Formula	Space group	System	Functional	Remark	Isotropic ⁹¹Zr hyperfine coupling a [MHz]
m-zirconium(IV) oxide	-	point defect $\mathrm{Zn_{Zr}}$, charge -1, spin 1/2, about C1 symmetry, nucleus: Zr with 7 O at 2.08 to 2.20 Å, 2.08 Å from the atom with the most spin	PBEsol on HSE06 geometries	this charge is never the stable one; the isotropic part is numerically unsure by about 3 MHz; the isotropic part lacks core polarization	10.4
ordered Hf$_{0.5}$Zr$_{0.5}$O$_2$	Pc, monoclinic	$\mathrm{Mg_{Hf}}$–$\mathrm{V_{O}}$ pair, polar orthorhombic phase, Hf and Zr in alternate (001) planes, charge -1, spin 1/2, on the O site with 2 Hf and 1 Zr at a mean 2.11 Å, about C1 symmetry, nucleus: Zr with 6 O at 2.02 to 2.23 Å, with the most spin	PBEsol on HSE06 geometries	the isotropic part is numerically unsure by about 3 MHz; the isotropic part lacks core polarization	-90.1